Relaxed structures from a DFT study of interstitial Fe at the 30° Shockley partial in Ge (Fd-3m)

They can include metastable forms and reference structures, such as a clean host or a free molecule. Learned potentials proposed many of the starting structures, and made any amorphous part.

The defect in the perfect supercell (FeGe576, charge +1, net moment 3 μB), relaxed in r2SCAN:
577
Lattice="20.8635 -19.6703 0 20.8635 19.6703 0 0 0 16.0607" pbc="T T T"
Ge 20.863 -17.207 0.001
Ge 23.181 -16.389 0.001
Ge 16.225 -13.927 0
Ge 23.179 -13.931 0.001
Ge 18.544 -13.11 0.001
Ge 25.497 -13.113 0.001
Ge 11.589 -10.651 0
Ge 18.542 -10.652 0
Ge 25.494 -10.655 0
Ge 13.907 -9.832 0
Ge 20.86 -9.833 0
Ge 27.812 -9.836 0.002
Ge 13.907 -7.374 0
Ge 20.859 -7.375 0
Ge 27.805 -7.378 0
Ge 9.272 -6.554 0.001
Ge 16.224 -6.555 0
Ge 23.176 -6.555 -0.001
Ge 30.122 -6.554 0.007
Ge 9.272 -4.097 0.001
Ge 16.224 -4.097 0
Ge 23.175 -4.097 -0.001
Ge 30.119 -4.097 0
Ge 37.119 -4.094 0.045
Ge 4.641 -3.276 0.003
Ge 11.589 -3.277 0.001
Ge 18.542 -3.278 0
Ge 25.492 -3.275 0
Ge 4.637 -0.818 0.002
Ge 11.589 -0.82 0.001
Ge 18.543 -0.82 0.001
Ge 25.494 -0.817 -0.001
Ge 32.447 -0.804 0.001
Ge 39.411 -0.812 0.006
Ge 0.003 0.006 0.002
Ge 6.954 0.001 0.001
Ge 13.907 -0.001 0.001
Ge 20.86 0 0
Ge 27.81 0.005 -0.001
Ge 34.766 0.012 0.007
Ge 6.952 2.459 0.001
Ge 13.907 2.457 0.001
Ge 20.862 2.458 0.001
Ge 27.814 2.463 -0.001
Ge 34.769 2.471 0.001
Ge 9.27 3.277 0.001
Ge 16.226 3.273 0.003
Ge 23.179 3.279 0.001
Ge 30.13 3.284 0
Ge 37.09 3.285 0.002
Ge 9.268 5.735 0.001
Ge 16.229 5.73 0.006
Ge 23.181 5.737 0.002
Ge 30.133 5.742 0
Ge 18.548 6.546 0.006
Ge 11.587 6.551 0.002
Ge 25.498 6.558 0.001
Ge 32.451 6.561 -0.001
Ge 11.585 9.01 0.005
Ge 18.557 9.002 0.015
Ge 25.501 9.016 0.002
Ge 13.908 9.811 0.021
Ge 20.871 9.83 0.007
Ge 27.817 9.838 0.001
Ge 13.915 12.266 0.045
Ge 20.88 12.288 0.015
Ge 27.818 12.296 0.002
Ge 16.229 13.112 0.005
Ge 23.193 13.114 0.007
Ge 23.189 15.573 0.007
Ge 18.567 16.4 0.022
Ge 32.435 -3.265 0.052
Ge 19.704 -16.387 2.009
Ge 19.702 -13.93 2.008
Ge 26.655 -13.933 2.008
Ge 15.066 -13.109 2.008
Ge 22.02 -13.111 2.008
Ge 15.066 -10.651 2.008
Ge 22.018 -10.653 2.008
Ge 28.971 -10.657 2.009
Ge 10.43 -9.831 2.007
Ge 17.384 -9.832 2.008
Ge 24.336 -9.834 2.008
Ge 10.431 -7.374 2.008
Ge 17.383 -7.375 2.007
Ge 24.333 -7.376 2.007
Ge 31.287 -7.381 2.009
Ge 12.748 -6.555 2.008
Ge 19.7 -6.555 2.007
Ge 26.649 -6.555 2.008
Ge 33.605 -6.563 2.03
Ge 5.798 -4.097 2.01
Ge 12.748 -4.097 2.008
Ge 19.7 -4.098 2.007
Ge 26.649 -4.097 2.007
Ge 33.625 -4.106 2.029
Ge 8.115 -3.276 2.009
Ge 15.065 -3.278 2.008
Ge 22.017 -3.277 2.007
Ge 28.965 -3.273 2.01
Ge 35.935 -3.269 2.03
Ge 1.161 -0.817 2.01
Ge 8.113 -0.819 2.009
Ge 15.066 -0.82 2.008
Ge 22.019 -0.819 2.007
Ge 28.97 -0.815 2.006
Ge 35.933 -0.811 2.009
Ge 3.478 0.003 2.009
Ge 10.43 0 2.009
Ge 17.384 -0.002 2.009
Ge 24.335 0.002 2.007
Ge 31.286 0.009 2.01
Ge 38.251 0.007 2.012
Ge 3.476 2.461 2.009
Ge 10.429 2.458 2.009
Ge 17.386 2.455 2.01
Ge 24.338 2.46 2.008
Ge 31.291 2.467 2.007
Ge 38.249 2.465 2.009
Ge 5.794 3.28 2.009
Ge 12.747 3.276 2.009
Ge 19.703 3.274 2.01
Ge 26.655 3.282 2.007
Ge 33.608 3.287 2.008
Ge 12.748 5.734 2.01
Ge 19.707 5.731 2.013
Ge 26.657 5.74 2.008
Ge 33.611 5.745 2.007
Ge 15.069 6.545 2.015
Ge 8.11 6.556 2.009
Ge 22.023 6.554 2.011
Ge 28.974 6.561 2.008
Ge 15.074 9.001 2.024
Ge 22.028 9.012 2.014
Ge 28.976 9.018 2.008
Ge 10.426 9.831 2.011
Ge 17.388 9.83 2.013
Ge 24.344 9.835 2.011
Ge 17.392 12.29 2.014
Ge 24.348 12.293 2.014
Ge 19.71 13.114 2.013
Ge 26.663 13.116 2.011
Ge 19.72 15.572 2.024
Ge 22.034 16.396 2.015
Ge 20.863 -17.208 4.016
Ge 23.181 -16.389 4.016
Ge 16.225 -13.928 4.015
Ge 23.179 -13.931 4.016
Ge 18.543 -13.11 4.016
Ge 25.497 -13.113 4.016
Ge 18.542 -10.652 4.015
Ge 25.494 -10.655 4.015
Ge 11.589 -10.649 4.015
Ge 13.907 -9.832 4.015
Ge 20.86 -9.833 4.015
Ge 27.812 -9.835 4.015
Ge 13.907 -7.374 4.016
Ge 20.858 -7.375 4.015
Ge 27.809 -7.377 4.013
Ge 9.274 -6.554 4.016
Ge 16.224 -6.555 4.015
Ge 23.174 -6.555 4.014
Ge 30.125 -6.555 4.012
Ge 9.273 -4.096 4.017
Ge 16.224 -4.097 4.015
Ge 23.175 -4.097 4.015
Ge 30.129 -4.097 4.013
Ge 37.098 -4.097 4.025
Ge 4.641 -3.276 4.019
Ge 11.59 -3.277 4.016
Ge 18.541 -3.279 4.015
Ge 25.492 -3.275 4.015
Ge 32.446 -3.272 4.021
Ge 4.637 -0.818 4.017
Ge 11.589 -0.82 4.016
Ge 18.543 -0.821 4.016
Ge 25.494 -0.817 4.014
Ge 32.45 -0.814 4.013
Ge 39.411 -0.816 4.018
Ge 0.002 0.004 4.017
Ge 6.954 0.002 4.016
Ge 13.907 -0.001 4.016
Ge 20.86 -0.001 4.016
Ge 27.811 0.005 4.014
Ge 34.767 0.01 4.012
Ge 6.953 2.459 4.016
Ge 13.907 2.457 4.016
Ge 20.863 2.456 4.017
Ge 27.814 2.463 4.014
Ge 34.77 2.468 4.013
Ge 9.271 3.278 4.016
Ge 16.226 3.273 4.018
Ge 23.179 3.278 4.016
Ge 30.13 3.284 4.015
Ge 37.088 3.284 4.016
Ge 9.269 5.736 4.016
Ge 16.229 5.729 4.021
Ge 23.182 5.736 4.017
Ge 30.133 5.742 4.015
Ge 11.588 6.554 4.016
Ge 18.545 6.553 4.018
Ge 25.499 6.558 4.016
Ge 32.45 6.564 4.014
Ge 11.588 9.012 4.017
Ge 18.549 9.012 4.02
Ge 25.502 9.016 4.018
Ge 13.907 9.829 4.023
Ge 20.866 9.833 4.019
Ge 27.818 9.838 4.016
Ge 13.911 12.286 4.024
Ge 20.868 12.291 4.02
Ge 27.82 12.296 4.018
Ge 16.226 13.114 4.016
Ge 23.185 13.115 4.018
Ge 23.189 15.573 4.021
Ge 18.551 16.396 4.023
Ge 19.703 -16.388 6.023
Ge 19.702 -13.93 6.023
Ge 26.655 -13.933 6.023
Ge 15.065 -13.109 6.023
Ge 22.02 -13.111 6.023
Ge 15.066 -10.651 6.023
Ge 22.018 -10.653 6.023
Ge 28.971 -10.656 6.022
Ge 10.43 -9.831 6.023
Ge 17.383 -9.832 6.023
Ge 24.336 -9.834 6.022
Ge 31.289 -9.836 6.021
Ge 10.431 -7.373 6.024
Ge 17.383 -7.375 6.023
Ge 24.331 -7.376 6.02
Ge 31.286 -7.378 6.016
Ge 12.749 -6.555 6.024
Ge 19.7 -6.556 6.022
Ge 26.647 -6.555 6.018
Ge 33.602 -6.554 6.014
Ge 5.799 -4.097 6.025
Ge 12.748 -4.097 6.024
Ge 19.699 -4.098 6.022
Ge 26.651 -4.097 6.021
Ge 33.61 -4.096 6.023
Ge 8.115 -3.276 6.024
Ge 15.066 -3.278 6.023
Ge 22.016 -3.277 6.021
Ge 28.968 -3.273 6.018
Ge 35.925 -3.268 6.014
Ge 1.161 -0.817 6.024
Ge 8.113 -0.819 6.024
Ge 15.066 -0.82 6.024
Ge 22.018 -0.82 6.023
Ge 28.97 -0.815 6.019
Ge 35.93 -0.81 6.016
Ge 3.478 0.003 6.024
Ge 10.431 0 6.024
Ge 17.384 -0.003 6.024
Ge 24.334 0.002 6.021
Ge 31.287 0.006 6.018
Ge 38.248 0.007 6.021
Ge 3.476 2.461 6.023
Ge 10.43 2.458 6.023
Ge 17.386 2.455 6.025
Ge 24.338 2.46 6.023
Ge 31.291 2.465 6.021
Ge 38.248 2.465 6.022
Ge 5.794 3.28 6.023
Ge 12.748 3.276 6.024
Ge 19.703 3.276 6.024
Ge 26.654 3.282 6.021
Ge 33.607 3.289 6.018
Ge 12.748 5.734 6.023
Ge 19.706 5.734 6.024
Ge 26.657 5.74 6.023
Ge 33.61 5.746 6.021
Ge 8.11 6.556 6.023
Ge 15.067 6.55 6.025
Ge 22.023 6.555 6.025
Ge 28.974 6.562 6.022
Ge 15.07 9.008 6.027
Ge 22.026 9.013 6.025
Ge 28.976 9.019 6.024
Ge 17.386 9.832 6.026
Ge 24.342 9.836 6.025
Ge 17.391 12.29 6.018
Ge 24.344 12.294 6.024
Ge 19.707 13.115 6.026
Ge 26.661 13.116 6.024
Ge 19.712 15.573 6.027
Ge 22.028 16.395 6.026
Ge 20.863 -17.207 8.03
Ge 23.181 -16.389 8.031
Ge 16.225 -13.928 8.03
Ge 23.178 -13.931 8.03
Ge 18.543 -13.11 8.03
Ge 25.496 -13.113 8.03
Ge 18.542 -10.652 8.03
Ge 25.494 -10.655 8.03
Ge 11.589 -10.65 8.03
Ge 13.907 -9.832 8.031
Ge 20.86 -9.833 8.03
Ge 27.812 -9.835 8.029
Ge 13.907 -7.374 8.031
Ge 20.858 -7.375 8.03
Ge 27.803 -7.377 8.024
Ge 9.272 -6.554 8.031
Ge 16.225 -6.555 8.031
Ge 23.175 -6.555 8.028
Ge 30.116 -6.553 8.014
Ge 9.273 -4.097 8.032
Ge 16.224 -4.097 8.031
Ge 23.173 -4.098 8.028
Ge 30.126 -4.095 8.025
Ge 37.095 -4.089 8.009
Ge 4.64 -3.276 8.032
Ge 11.59 -3.277 8.031
Ge 18.542 -3.278 8.031
Ge 25.489 -3.275 8.025
Ge 32.444 -3.271 8.024
Ge 4.637 -0.818 8.031
Ge 11.589 -0.82 8.031
Ge 18.543 -0.821 8.031
Ge 25.493 -0.817 8.028
Ge 32.448 -0.811 8.025
Ge 39.411 -0.813 8.027
Ge 0.002 0.005 8.03
Ge 6.954 0.001 8.031
Ge 13.907 -0.001 8.031
Ge 20.86 0 8.03
Ge 27.808 0.006 8.025
Ge 34.763 0.017 8.015
Ge 6.952 2.459 8.031
Ge 13.907 2.457 8.031
Ge 20.862 2.458 8.031
Ge 27.813 2.464 8.028
Ge 34.768 2.473 8.024
Ge 9.271 3.277 8.031
Ge 16.226 3.274 8.032
Ge 23.179 3.279 8.031
Ge 30.129 3.287 8.026
Ge 37.089 3.284 8.029
Ge 9.269 5.735 8.03
Ge 16.228 5.731 8.031
Ge 23.182 5.737 8.032
Ge 30.133 5.744 8.029
Ge 11.587 6.553 8.03
Ge 18.546 6.551 8.032
Ge 25.498 6.558 8.031
Ge 32.451 6.563 8.029
Ge 11.585 9.011 8.027
Ge 18.55 9.009 8.029
Ge 25.501 9.016 8.032
Ge 13.903 9.829 8.03
Ge 20.867 9.833 8.033
Ge 27.818 9.838 8.031
Ge 13.901 12.287 8.009
Ge 20.871 12.291 8.029
Ge 27.819 12.295 8.032
Ge 16.212 13.124 8.01
Ge 23.187 13.115 8.032
Ge 23.187 15.573 8.031
Ge 18.549 16.399 8.03
Ge 19.705 -16.387 10.038
Ge 19.702 -13.929 10.038
Ge 26.655 -13.933 10.038
Ge 15.066 -13.109 10.037
Ge 22.02 -13.111 10.038
Ge 15.066 -10.651 10.038
Ge 22.018 -10.653 10.038
Ge 28.969 -10.658 10.037
Ge 10.43 -9.832 10.039
Ge 17.384 -9.832 10.038
Ge 24.336 -9.834 10.037
Ge 10.431 -7.374 10.039
Ge 17.383 -7.375 10.038
Ge 24.332 -7.376 10.036
Ge 31.269 -7.382 10.017
Ge 12.748 -6.555 10.039
Ge 19.701 -6.555 10.038
Ge 26.648 -6.554 10.032
Ge 33.581 -6.557 9.993
Ge 5.797 -4.097 10.04
Ge 12.748 -4.097 10.039
Ge 19.701 -4.098 10.038
Ge 26.644 -4.096 10.032
Ge 33.607 -4.094 10.033
Ge 8.114 -3.277 10.039
Ge 15.066 -3.278 10.039
Ge 22.018 -3.277 10.037
Ge 28.956 -3.269 10.024
Ge 35.921 -3.248 9.993
Ge 1.161 -0.816 10.037
Ge 8.112 -0.819 10.039
Ge 15.066 -0.82 10.039
Ge 22.019 -0.819 10.038
Ge 28.965 -0.812 10.032
Ge 35.928 -0.793 10.018
Ge 3.479 0.003 10.039
Ge 10.43 0 10.039
Ge 17.384 -0.001 10.039
Ge 24.336 0.002 10.037
Ge 31.28 0.016 10.024
Ge 38.252 0.008 10.033
Ge 3.476 2.461 10.038
Ge 10.429 2.458 10.038
Ge 17.385 2.457 10.039
Ge 24.338 2.46 10.038
Ge 31.288 2.472 10.033
Ge 38.249 2.467 10.037
Ge 5.794 3.279 10.038
Ge 12.748 3.275 10.039
Ge 19.703 3.276 10.039
Ge 26.655 3.282 10.037
Ge 33.607 3.288 10.033
Ge 12.747 5.733 10.037
Ge 19.706 5.734 10.039
Ge 26.657 5.74 10.038
Ge 33.61 5.746 10.036
Ge 15.067 6.547 10.038
Ge 8.109 6.554 10.037
Ge 22.023 6.555 10.039
Ge 28.974 6.56 10.038
Ge 15.071 9.006 10.032
Ge 22.026 9.013 10.039
Ge 28.976 9.018 10.039
Ge 10.425 9.83 10.033
Ge 17.389 9.823 10.039
Ge 24.342 9.836 10.04
Ge 17.401 12.283 9.987
Ge 24.344 12.294 10.039
Ge 19.717 13.115 10.039
Ge 26.661 13.116 10.039
Ge 19.714 15.573 10.032
Ge 22.031 16.396 10.039
Ge 20.864 -17.205 12.046
Ge 23.182 -16.388 12.046
Ge 16.225 -13.928 12.045
Ge 23.179 -13.93 12.046
Ge 18.543 -13.11 12.046
Ge 25.497 -13.112 12.046
Ge 11.589 -10.651 12.046
Ge 18.542 -10.652 12.046
Ge 25.494 -10.654 12.045
Ge 13.907 -9.832 12.046
Ge 20.86 -9.833 12.046
Ge 27.813 -9.835 12.044
Ge 13.907 -7.374 12.046
Ge 20.859 -7.375 12.046
Ge 27.803 -7.377 12.041
Ge 9.272 -6.554 12.046
Ge 16.224 -6.555 12.046
Ge 23.176 -6.555 12.045
Ge 30.117 -6.545 12.02
Ge 9.272 -4.096 12.047
Ge 16.224 -4.097 12.046
Ge 23.176 -4.097 12.045
Ge 30.105 -4.088 12.033
Ge 37.136 -4.035 11.974
Ge 4.638 -3.276 12.047
Ge 11.59 -3.277 12.046
Ge 18.542 -3.278 12.046
Ge 25.492 -3.276 12.044
Ge 32.412 -3.248 12.015
Ge 4.636 -0.818 12.046
Ge 11.589 -0.819 12.046
Ge 18.543 -0.82 12.046
Ge 25.494 -0.818 12.044
Ge 32.434 -0.794 12.033
Ge 39.412 -0.805 12.044
Ge 0.006 0.007 12.046
Ge 6.954 0.001 12.046
Ge 13.907 -0.001 12.046
Ge 20.86 0 12.046
Ge 27.81 0.005 12.042
Ge 34.755 0.014 12.02
Ge 6.952 2.459 12.046
Ge 13.907 2.458 12.046
Ge 20.862 2.458 12.046
Ge 27.814 2.463 12.045
Ge 34.768 2.473 12.041
Ge 9.27 3.276 12.046
Ge 16.225 3.275 12.047
Ge 23.179 3.279 12.046
Ge 30.131 3.284 12.044
Ge 37.089 3.284 12.044
Ge 9.267 5.734 12.046
Ge 16.227 5.733 12.047
Ge 23.182 5.737 12.047
Ge 30.133 5.742 12.046
Ge 11.586 6.548 12.046
Ge 18.546 6.551 12.047
Ge 25.498 6.558 12.046
Ge 32.451 6.561 12.045
Ge 11.578 9.007 12.044
Ge 18.552 9.01 12.048
Ge 25.501 9.016 12.047
Ge 20.869 9.832 12.048
Ge 27.817 9.838 12.046
Ge 13.864 12.229 11.974
Ge 20.871 12.289 12.048
Ge 27.819 12.296 12.047
Ge 16.312 13.053 12.044
Ge 23.187 13.115 12.047
Ge 23.185 15.573 12.048
Ge 13.915 9.78 12.062
Ge 18.599 16.405 12.062
Fe 35.35 -5.326 13.05
Ge 31.237 -7.386 14.037
Ge 35.921 -0.761 14.037
Ge 19.706 -16.386 14.054
Ge 19.703 -13.928 14.054
Ge 26.654 -13.934 14.054
Ge 15.066 -13.11 14.053
Ge 22.021 -13.111 14.054
Ge 15.066 -10.651 14.053
Ge 22.019 -10.653 14.053
Ge 28.967 -10.659 14.054
Ge 10.43 -9.832 14.054
Ge 17.384 -9.833 14.053
Ge 24.337 -9.834 14.053
Ge 10.431 -7.374 14.054
Ge 17.383 -7.375 14.053
Ge 24.334 -7.376 14.052
Ge 12.748 -6.555 14.054
Ge 19.7 -6.555 14.053
Ge 26.652 -6.554 14.052
Ge 33.563 -6.618 14.125
Ge 5.797 -4.097 14.055
Ge 12.748 -4.097 14.054
Ge 19.7 -4.098 14.053
Ge 26.649 -4.096 14.053
Ge 33.525 -4.035 14.056
Ge 8.114 -3.276 14.054
Ge 15.066 -3.278 14.054
Ge 22.017 -3.277 14.053
Ge 28.965 -3.271 14.052
Ge 35.972 -3.211 14.125
Ge 1.16 -0.816 14.055
Ge 8.112 -0.819 14.054
Ge 15.066 -0.82 14.054
Ge 22.019 -0.819 14.053
Ge 28.968 -0.813 14.051
Ge 3.478 0.002 14.054
Ge 10.43 0 14.054
Ge 17.384 -0.001 14.054
Ge 24.336 0.002 14.052
Ge 31.284 0.008 14.052
Ge 38.258 0.011 14.055
Ge 3.475 2.461 14.054
Ge 10.429 2.458 14.054
Ge 17.385 2.457 14.055
Ge 24.338 2.46 14.053
Ge 31.291 2.467 14.053
Ge 38.25 2.47 14.054
Ge 5.794 3.279 14.054
Ge 12.748 3.276 14.054
Ge 19.703 3.276 14.054
Ge 26.655 3.282 14.053
Ge 33.609 3.285 14.052
Ge 12.747 5.734 14.055
Ge 19.705 5.734 14.055
Ge 26.657 5.739 14.054
Ge 33.611 5.743 14.053
Ge 15.069 6.545 14.059
Ge 8.109 6.553 14.054
Ge 22.023 6.555 14.055
Ge 28.974 6.561 14.053
Ge 15.081 9.004 14.079
Ge 22.026 9.013 14.057
Ge 28.976 9.018 14.054
Ge 10.424 9.823 14.055
Ge 17.402 9.811 14.067
Ge 24.343 9.836 14.055
Ge 17.425 12.266 14.085
Ge 24.344 12.294 14.056
Ge 19.732 13.107 14.067
Ge 26.66 13.116 14.054
Ge 19.719 15.564 14.079
Ge 22.033 16.395 14.059
